ωB97X-D3(BJ) gives the gas-phase formation of V(SiCl3)Cl3 and SiCl4 from VCl4 and Si2Cl6 by silylation a R_V–Cl (reacting bond in reactant 1) of 2.12 Å, a Mayer bond order in reactant 1 of the V–Cl bond involved in the reaction of 1.20, a Hirshfeld stockholder charge of the first reactant's vanadium atom of 0.34 e, a silicon-silicon internuclear separation in the reacting bond of the second reactant of 2.31 Å, a Mayer bond order of the reactive silicon–silicon bond in reactant 2 of 0.90 and a q_Hirshfeld(Si) at the reaction site in reactant 2 of 0.24 e.
ωB97X-D3(BJ) predicts that the V(C2H5)Cl3···Zn(C2H5)Cl product complex formed by gas-phase ligand exchange between VCl4 and Zn(C2H5)2 (multiplicity = 2) has a V-Cl internuclear distance for the bond broken in going from reactants to products of 2.43 Å, a Mayer bond order (MBO) of the V–Cl bond cleaved during the reaction of 0.62, a Zn-C internuclear distance for the bond broken in going from reactants to products of 4.57 Å, a Mayer bond order (MBO) of the Zn–C bond cleaved during the reaction of 0.00, a vanadium–carbon distance for the bond that the reaction forms of 2.02 Å and a vanadium-carbon bond order from Mayer analysis for the bond that the reaction forms of 1.05.